Simulation summary

With DFT (r2SCAN), we obtain for Ni15Zn4Sb (space group P4/mmm) a shear modulus of 78 GPa and a Young's modulus of elasticity of 206 GPa.

With r²SCAN+rVV10, we obtain for Ag1 Ge2 Te3 (space group Immm, No. 71) a shear modulus of 27 GPa and a Young's modulus of elasticity of 70 GPa.

Calculations on LaMgCu2 intermetallic (space group P6_3/mmc, No. 194) with DFT (r2SCAN) yield a shear modulus of 23 GPa and a Young's modulus of elasticity of 61 GPa.

With DFT (r2SCAN), we obtain for Y4Ti3O12 (space group P-1) a shear modulus of 87 GPa and a Young's modulus of elasticity of 225 GPa.

Calculations on neodymium platinum germanide (NdPtGe) (space group I4_1md, No. 109) with DFT (r2SCAN) yield a shear modulus of 35 GPa and a Young's modulus of elasticity of 96 GPa.

Calculations on copper vanadium oxide (CuV5O12) (space group C2, No. 5) with r²SCAN+U yield a shear modulus of 31 GPa and a Young's modulus of elasticity of 79 GPa.

Calculations on Tl6WO12 (space group R-3) with DFT (r2SCAN) yield a shear modulus of 41 GPa and a Young's modulus of elasticity of 113 GPa.

Calculations on CaScBi intermetallic (space group I4/mmm, No. 139) with DFT (r2SCAN) yield a shear modulus of 31 GPa and a Young's modulus of elasticity of 76 GPa.

Calculations on Ba3 Ge1 O5 (space group I4/mcm, No. 140) with DFT (r2SCAN) yield a shear modulus of 39 GPa and a Young's modulus of elasticity of 101 GPa.

Calculations on nickel titanium oxide (Ni2TiO4) (space group Fd-3m, No. 227) with DFT (r2SCAN) yield a shear modulus of 73 GPa and a Young's modulus of elasticity of 195 GPa.

Calculations on cesium gold oxide (Cs3AuO) (space group P6_3/mmc, No. 194) with r²SCAN+rVV10 yield a shear modulus of 5 GPa and a Young's modulus of elasticity of 13 GPa.

Calculations on Mn3Ni intermetallic (space group P6_3/mmc, No. 194) with DFT (r2SCAN) yield a shear modulus of 65 GPa and a Young's modulus of elasticity of 163 GPa.